When a $\mathrm{Cr_{Mo}}$ center (next to 2 Mo, 4 Nb and 2 Ti) in TiNb$_2$Mo$_5$ [I4/mmm, No. 139] (20% Cr doping) is calculated with HSE06, the density of states within about 0.4 eV of the Fermi energy is 0.728 states/eV per atom.